DD-PBE0 on HSE06 geometries run on 4H-CSi, beryllium at the silicon position next to arsenic at the silicon position, 4H, charge 0, S=1/2, h-site and k-site Si, nearly C1-symmetric finished: total spin-up minus spin-down population of the As atoms = 0.00 electrons, total spin-up minus spin-down population of the Be atoms = 0.06 electrons, total spin-up minus spin-down population of the C atoms = 0.89 electrons, total spin-up minus spin-down population of the Si atoms = 0.05 electrons
HSE06 run on tetragonal GaAlSb₂ (gallium aluminum antimonide) in P4̄m2, no. 115, silicon at the aluminum position, ordered alloy (remark: this method missed its lab check) finished: most positive stable charge = 1 e, lowest stable defect charge state = 0.00 e